compound, case, method, remark, result
"reconstructed, initially bare β-Ga₂O₃(010) surface with 7.3 HBr/nm² adsorbed", in-plane supercell area: 1.37 nm2, r2SCAN+rVV10, "a rebuilt layer, which a real surface needn't reach; from a provisional projection", "ICOHP_avg,before of retained O–Ga back bonds for surface O that ends up bonded to 1 added H -5.55 eV; mean ICOHP of the intact O–Ga back bonds after modification, for surface O bonded to 1 added H -5.19 eV"
clean (101̄0) surface of GaN following HF adsorption to a coverage of 3.0 molecules/nm², in-plane supercell area: 0.99 nm2, r2SCAN+rVV10, from a provisional projection, "ICOHP_avg,before of retained N–Ga back bonds for surface N that ends up bonded to 1 added H -7.05 eV; mean ICOHP of the intact N–Ga back bonds after modification, for surface N bonded to 1 added H -5.62 eV"